First-principles data

compound	symmetry	case	functional	remark	result
CaAg	Cmcm	r2SCAN structure, axes a < c < b	LAK + Boltzmann transport with a constant relaxation time	the same calculation in r2SCAN missed its lab check on Hall coefficients for a constant mean free path; a component's sign depends on the scattering that is assumed	ordinary low-field Hall coefficient R_H for B ∥ a at 295 K (negative for electrons) -0.850 ×10⁻¹⁰ m³/C; ordinary low-field Hall coefficient R_H for B ∥ b at 295 K (negative for electrons) -0.666 ×10⁻¹⁰ m³/C; ordinary weak-field Hall coefficient at 295 K with the field along the c axis (negative for electron-like carriers) -0.905 ×10⁻¹⁰ m³/C; directional mean of the ordinary Hall coefficient for ω_cτ ≪ 1 at 295 K (R_H < 0 for electrons) -0.807 ×10⁻¹⁰ m³/C
Si3Ge (P-4m2) with Ga on 2.08% of the Ge sites (2.5×10²⁰ cm⁻³)	-	ordered alloy, periodic array of neutral dopants, at the undoped r2SCAN lattice, no spin-orbit coupling	TASK on r2SCAN geometries	not checked against measurements	energy of the conduction valley at 0.33 of the way from Γ to Z relative to the band edge (undoped host) 0.254 eV; change on doping in the energy of the conduction valley at 0.33 of the way from Γ to Z relative to the band edge -0.007 eV
gaseous SnH3(tBu)⁺	-	doublet, cation of: (tert-butyl)trihydridotin	ωB97X-D3(BJ)	-	Sn(center)–H(ligand) distance 1.685 Å; Sn(center)–C(ligand) distance 2.434 Å; angle subtended at Sn by C and H 99 degrees; ∠H–Sn–H 118 degrees
trimethyl(pyrrolidino)silane adsorbed on 4H-SiC(0001), with one OH on each top Si atom	-	molecularly adsorbed at 1.02 per nm²	HSE06-D3//r2SCAN+rVV10	not checked against measurements; an idealized termination	ΔE_ads (negative means binding) -0.69 eV